Simulation summary

monoclinic HfO2 (P2_1/c), V_O-W_Hf pair, charge -2, spin 1, on the O site with 3 Hf at a mean 2.08 Å, about C1 symmetry, nucleus: W with 4 O at 2.06 to 2.18 Å and 2 Hf at 2.75 to 2.77 Å, part of the defect and with the most spin by HSE06 hybrid DFT (remark: transition-metal guests' couplings missed their lab check; the ground state is unsure; much of the isotropic part may be the PAW potential's error; the PAW potential made test molecules' isotropic parts too large; the orbital term is left out, and may be large; the isotropic part lacks core polarization; in a test radical the isotropic part was over 25% off the all-electron value) => ¹⁸³W A-tensor principal component with the smallest absolute value -52.4 MHz, ¹⁸³W A-tensor principal component with the second-largest absolute value -86.3 MHz, tungsten-183 hyperfine interaction tensor eigenvalue of greatest magnitude -96.9 MHz
wurtzite AlN, W_Al, charge 0, spin 3/2, about Cs symmetry, nucleus: W with 4 N at 2.00 to 2.18 Å, part of the defect and with the most spin by HSE06 hybrid DFT (remark: transition-metal guests' couplings missed their lab check; the ground state is unsure; much of the isotropic part may be the PAW potential's error; the PAW potential made test molecules' isotropic parts too large; the orbital term is left out, and may be large; the isotropic part lacks core polarization; in a test radical the isotropic part was over 25% off the all-electron value) => ¹⁸³W A-tensor principal component with the smallest absolute value 11.6 MHz, ¹⁸³W A-tensor principal component with the second-largest absolute value -42.6 MHz, tungsten-183 hyperfine interaction tensor eigenvalue of greatest magnitude -42.9 MHz